Computed values

When In8P4As3Sb in P3m1 is calculated with HSE06, the volume is 28 Å³/atom.
When Fr2WOCl5 in I4mm (+3% biaxial (001) strain at constant perpendicular cell length) is calculated with SG4, the energy relative to the unstrained cell is 2.460 meV/atom and the mean in-plane stress, positive in tension is 0.440 GPa.
We ran PBEsol on ZnGaSbS in Cm and found that its highest zone-centre vibration of the computed cell is 308.3 cm⁻¹.
When KAsS2 in P-3m1 is calculated with r²SCAN, the lowest optical phonon at the zone centre (negative if imaginary) is -76.78 cm⁻¹, the mean electronic relative permittivity is 9.170 and the long-wavelength refractive index (mean over directions) is 3.028.
We ran PET-OMat-S (machine-learned potential) on Zn4SSe2Te in R3m and found that its energy of formation is -0.6 eV/atom.
We ran r²SCAN on NbCoSi in P4/nmm and found that its resistivity times mean free path, ρλ (along c) is 26.78 10⁻¹⁶ Ω m².
We ran HSE06 on HgPbF6 in R-3 (lattice parameters set to HgSnF6 values) and found that its lowest optical phonon at the zone centre (negative if imaginary) is 79.88 cm⁻¹.
When Ba4AsBr5 in Immm is calculated with PBEsol, the mean electronic relative permittivity is 4.240 and the long-wavelength refractive index (mean over directions) is 2.059.
We ran PBEsol on Y6BiO12 in R-3 (remark: without LO-TO splitting) and found that its top optical phonon is 613 cm-1.
We ran TM on lithium tetraselenophosphate in I-42m and found that its volume is 22 Å³/atom.
We ran r²SCAN on InGa3Al2P6 in Pmm2 and found that its lattice constant a is 3.910 Å, its lattice constant b is 11.75 Å, its lattice constant c is 5.539 Å, its density is 3.679 g/cm³ and its mean distance to the nearest neighbour is 2.378 Å.
When In3Al2PSb4 in R3m is calculated with PBEsol, the lowest optical phonon at the zone centre (negative if imaginary) is 26.79 cm⁻¹.
When CoAgSn4 in P4/mmm is calculated with PET-OMat-S (machine-learned potential), the shear modulus (Hill average) is 17.52 GPa, the Young's modulus (Hill average) is 47.35 GPa, the elastic constant C11 is 81.49 GPa, the elastic constant C12 is 53.45 GPa, the elastic constant C13 is 35.91 GPa and the elastic constant C33 is 70.41 GPa.
We ran optB88-vdW on ZrSbSe in Immm and found that its energy of formation is -1.0 eV/atom.
When Mg2SnZn2O5 in R3m is calculated with PBEsol, the volume is 13 Å³/atom.
We ran HSE06 on Ca3Hf2O7 in I4/mmm and found that its theoretical smallest direct gap is 5.508 eV.
We ran HSE06 on B5PAsSb3 in R3m (+1.5% biaxial strain in the (10-10) plane, other dimensions held) and found that its theoretical smallest direct gap is 1.644 eV, its energy relative to the unstrained cell is 7.016 meV/atom and its mean in-plane stress, positive in tension is 4.607 GPa.
When InGaAl2Sb3As in Cm is calculated with PBEsol, the bulk modulus is 54 GPa.
We ran vdW-DF on La2Cu2GeAl in P-6m2 (remark: doubtful: it includes the strain energy of another functional's geometry) and found that its energy of formation is -0.5 eV/atom.
When LiLuC2O6 in R-3 (+2.4% uniaxial strain along [0001]) is calculated with LDA, the theoretical band gap is 4.4 eV.
When TiCrNiAl in F-43m (-2.4% uniaxial strain along [001]) is calculated with HSE06, the largest spin moment on one atom is 3.755 μB, the energy relative to the unstrained cell is 2.727 meV/atom and the uniaxial stress, positive in tension is -2.655 GPa.
We ran optB86b-vdW on Li2InCl3 in Immm and found that its volume is 22 Å³/atom.
When BaAg2Si2 in I4/mmm is calculated with r²SCAN+SOC, the volume is 22 Å³/atom.
When corundum-type gallium(III) oxide (+1.5% [1-100] uniaxial strain) is calculated with PET-OMat-S (machine-learned potential), the energy relative to the unstrained cell is 1.743 meV/atom and the uniaxial stress, positive in tension is 3.665 GPa.
We ran PBEsol on TaRh in P4/mmm and found that its bulk modulus is 261 GPa.
When antiperovskite Ca3SnO (-4.5% [111] uniaxial strain) is calculated with HSE06, the theoretical band gap is 0.3 eV.
We ran MACE-MPA-0 (machine-learned potential) on Hf3V3C5N in P4/mmm and found that its elastic constant C44 is 127.0 GPa, its Poisson's ratio (Hill average) is 0.238, its longitudinal speed of sound in a polycrystal is 6.989 km/s, its transverse speed of sound in a polycrystal is 4.097 km/s and its elastic Debye temperature is 610.4 K.
We ran MACE-MPA-0 (machine-learned potential) on SrMg2H6 in P4/mmm (12 GPa) (remark: without LO-TO splitting) and found that its top optical phonon is 2219 cm-1.
We ran r²SCAN on Hf3PbO8 in Immm ((001) in-plane biaxial strain of -1%) and found that its energy relative to the unstrained cell is 4.324 meV/atom and its mean in-plane stress, positive in tension is -5.480 GPa.
We ran HSE06+D3(BJ) on Bi4SOSe2Cl4 in Cm (uniaxial ε_[001] = +4.5%, ε⊥ = 0) and found that its theoretical smallest direct gap is 2.388 eV.
When InCdF3 in Pm-3m is calculated with vdW-DF-cx, the bulk modulus is 77 GPa.
We ran PBEsol on VW3N4 in Amm2 (lattice parameters set to TaW3N4 values) and found that its electron-phonon coupling constant λ is 0.939 and its electrons' mean free path at 300 K is 2.913 nm.